Calculated properties

At the r2SCANh level, Ca$_2$ScSbO$_6$ (C2/m) shows a theoretical band gap of 5.40 eV.
At the hybrid DFT (HSE06) level, K2GeI6 (P4/mnc) shows a theoretical band gap of 0.84 eV.
According to hybrid DFT (HSE06), SrBiO$_2$Br (I4mm) has a theoretical band gap of 2.99 eV.
At the DFT (r2SCAN) level, Fe$_4$ZrN$_5$ (P3m1) shows a theoretical band gap of 0.00 eV.
At the hybrid DFT (HSE06) level, NaO3 (Imm2) shows a theoretical band gap of 3.30 eV.
According to hybrid DFT (HSE06), BaB$_2$O$_3$F$_2$ (Pnc2) has a theoretical band gap of 8.70 eV.
At the an optimally tuned hybrid with spin-orbit coupling level, NaTl2InF6 (Fm-3m) shows a theoretical band gap of 7.66 eV.
At the hybrid DFT (HSE06) level, CaPd3S4 (Pm-3n) shows a theoretical band gap of 0.00 eV.
At the r2SCAN+rVV10 level, ReO$_3$Br (Cm) shows a theoretical band gap of 1.41 eV.
According to DFT-PBE, W$_3$BP$_2$ (Fdd2) has a theoretical band gap of 0.00 eV.
According to r2SCAN+rVV10, PbBiO$_2$F (Pnma) has a theoretical band gap of 3.25 eV.
According to r2SCAN+U, Cs$_3$NiO$_2$(O$_2$)$_2$ (P$\bar{1}$) has a theoretical band gap of 0.54 eV.